orthorhombic In$_{2}$Ga$_{3}$BP$_{6}$ in Pmm2, #25; optB88-vdW; effective mass of electrons: 0.34 m0
triclinic yttrium scandium tungsten oxide YSc$_{5}$WO$_{12}$ in P1, #1; PBEsol (remark: doubtful); effective mass of electrons: 3.74 m0
orthorhombic calcium gallium oxide Ca$_{2}$Ga$_{2}$O$_{5}$ in Fmmm, #69; SCAN+rVV10; effective mass of electrons: 0.33 m0
rhombohedral scandium telluride Sc$_{2}$Te$_{3}$ in R$\bar{3}$, #148; r2SCAN; effective mass of electrons: 0.94 m0
tetragonal rubidium sodium lithium sulfide Rb$_{2}$NaLiS$_{2}$ in P$\bar{4}$m2, #115; rMGGAC; effective mass of electrons: 0.36 m0
Ga4Al3P7 in R3m; r2SCAN; effective mass of electrons: 0.38 m0
monoclinic Ga$_{2}$AlAsS$_{3}$ in Cm, #8; LDA+SOC; effective mass of electrons: 0.15 m0
orthorhombic Tl$_{2}$H$_{2}$I$_{3}$Br in Fmm2, #42; r2SCAN; effective mass of electrons: 0.30 m0
orthorhombic sodium scandium hydride NaScH$_{4}$ in Cmcm, #63; optB88-vdW; effective mass of electrons: 1.15 m0
tetragonal ordered Sr$_{0.5}$Ca$_{0.5}$S$_{3}$ in P$\bar{4}$, #81; r²SCAN+D3(BJ); effective mass of electrons: 0.61 m0
tetragonal lanthanum lithium sulfide La$_{5}$LiS$_{8}$ in I$\bar{4}$, #82; SCAN; effective mass of electrons: 0.70 m0
monoclinic Sb$_{4}$O$_{4}$SeS in Pm, #6; rVV10; effective mass of electrons: 0.47 m0
orthorhombic magnesium lead sulfide MgPb$_{2}$S$_{3}$ in Immm, #71; optPBE-vdW; effective mass of electrons: 0.26 m0
monoclinic cesium sodium potassium iodide CsNaK$_{4}$I$_{6}$ in C2/m, #12; PBEsol; effective mass of electrons: 0.32 m0
monoclinic RhClIBr in C2, #5; optB88-vdW; effective mass of electrons: 1.14 m0
orthorhombic MgSiO$_{3}$ in Pmma, #51; HSE06+D3(BJ); effective mass of electrons: 0.42 m0
tetragonal Rb$_{2}$CdCl$_{2}$Br$_{2}$ in I4/mmm, #139; r²SCAN+D3(BJ)-ATM; effective mass of electrons: 0.46 m0
CsGeSbI6 in P312; TASK (remark: doubtful); effective mass of electrons: 1.35 m0
K3Lu3Se4S2 in C2/m; optB88-vdW (remark: doubtful); effective mass of electrons: 0.56 m0
monoclinic rubidium calcium cadmium telluride Rb$_{2}$CaCd$_{2}$Te$_{4}$ in C2/m, #12; SOGGA11; effective mass of electrons: 0.32 m0
InAlS3 in R32; PBEsol; effective mass of electrons: 0.13 m0
orthorhombic barium calcium oxide BaCa$_{2}$O$_{3}$ in Immm, #71; WC; effective mass of electrons: 0.56 m0
tetragonal Sb$_{3}$O$_{4}$Br in P4/mmm, #123; PBEsol; effective mass of electrons: 0.25 m0
monoclinic Zn$_{2}$CdC$_{3}$N$_{6}$ in C2/m, #12; PBEsol (remark: doubtful); effective mass of electrons: 0.71 m0